Simulation summary

compound & symmetry & system & theory & remark & result \\
\hline
B₂Ti & P6/mmm & vacancy-assisted Ni migration, occupying the Ti lattice site, associated with a missing Ti atom & r2SCAN meta-GGA & - & Bader charge on Ni in the most stable configuration 0.47 e; local magnetic moment on Ni in the most stable configuration 0.48 Bohr magnetons; defect relaxation volume in the ground state -2.8 Å^3; shortest Ni-B distance in the lowest-energy state 2.23 Å \\
the gas-phase dissociation InMe2Br⁻ → InMe2⁻ + Br & - & - & ωB97M-V//ωB97X-D3(BJ) & not checked against measurements & dissociation energy at 0 K 3.41 eV \\